BaSrTi2O6 (Fm-3m) was studied in CHGNet 0.3.0 (machine-learned potential), where its volume per atom equals 12.7 Å³ per atom.
Within PET-OMAD-S (machine-learned potential), HgCdS2 (P3m1, #156) (+1.5% biaxial strain in (0001), no Poisson relaxation) is found to have an energy relative to the unstrained structure of 4.530 meV/atom and a direction-averaged in-plane stress σip (positive for tension) of 1.879 GPa.
ZnCaSeTe (R3m, #160) was studied in GGA-PBEsol (remark: doubtful), where its reciprocal of the direction-averaged inverse hole effective mass equals 0.379 mₑ.
Within PW91, CoRuSi4 (R-3m, #166) is found to have a density of states N(E) averaged over approximately EF ± 0.2 eV of 0.325 states/eV per atom.
Within PET-MAD-S 1.6 (machine-learned potential), GaAgSeS (I212121, #24) (-3% biaxial strain in (001), no Poisson relaxation) is found to have an energy relative to the unstrained structure of 17.46 meV/atom and a direction-averaged in-plane stress σip (positive for tension) of -4.348 GPa.
GeSi2 (Cm) (-2% uniaxial strain along [100]) was studied in HSE06@PBE, where its theoretical lowest direct band-gap energy E_dir equals 0.937 eV.
BiAlSr2O6 (P4/mmm, #123) was studied in r²SCAN, where its volume per atom equals 12.9 Å³ per atom.
SbVSe4 (P-6m2, #187) was studied in DFT-LDA (remark: doubtful: it includes the strain energy of another functional's geometry), where its E_form equals -0.27 eV/atom.